{"compound": "hexagonal Fe6AlGe", "space_group": "P-6m2, #187", "system": "without spin polarization", "method": "PBEsol", "average volume per atom [Å3/atom]": 10.7}
{"compound": "Pt2Cu3Au3", "space_group": "Pm", "system": "Pm order with 43% unlike pairs", "method": "SevenNet-0 (machine-learned potential)", "average volume per atom [Å3/atom]": 15.5}
{"compound": "LT-TiPtGe", "system": "(110)-plane biaxial strain: -1.2%", "method": "r2SCAN", "average volume per atom [Å3/atom]": 17.3}
{"compound": "monoclinic CsCN", "space_group": "Cc, #9", "system": "under 0.5 GPa pressure", "method": "SOGGA", "average volume per atom [Å3/atom]": 29.3}
{"compound": "orthorhombic CsKPdSe2", "space_group": "Imm2, #44", "method": "PBEsol", "average volume per atom [Å3/atom]": 29.2}
{"compound": "monoclinic Cu2HgSnSeTe3", "space_group": "Cm, #8", "method": "SevenNet-0 (machine-learned potential)", "average volume per atom [Å3/atom]": 29.8}
{"compound": "orthorhombic Ta3ReS6Se2", "space_group": "Imm2, #44", "system": "(010)-plane biaxial strain: -3%", "method": "rVV10", "average volume per atom [Å3/atom]": 19.4}
{"compound": "tetragonal LiTlTe2", "space_group": "I-42d, #122", "method": "PET-MAD-S 1.6 (machine-learned potential)", "average volume per atom [Å3/atom]": 34.0}